Calculated properties

Cs2NaTlF6 (space group Fm-3m) / PBEsol / static dielectric constant 8.8
TiNbSnC (space group P63mc) / PET-MAD-S 1.6 (machine-learned potential) / enthalpy of formation -0.69 eV/atom
Zn2BC2 (space group I4/mmm) / PET-OMat-S (machine-learned potential) / lowest zone-center optical phonon frequency (negative if imaginary) 121.5 1/cm
TiPdGe (space group P-62m), +1% uniaxial strain along [11-20], other dimensions held / PBEsol / lowest zone-center optical phonon frequency (negative if imaginary) 83.57 1/cm
CsNa2SbS4 (space group I-42m) / r2SCAN+SOC / harmonic average of the effective mass of holes over crystal directions 2.354 mₑ
CaPd2P2 (space group P4/mmm) / HSE06 / cell volume per atom 16.8 Å^3/atom
V2GeO (space group R3m) / PBEsol / DOS near E_F (about ±0.2 eV) 1.083 states/eV per atom / Fermi velocity averaged over the Fermi surface 1.699 10⁵ m/s
Ag2ZnSiSe2S2 (space group C2) / HSE06 / enthalpy of formation -0.56 eV/atom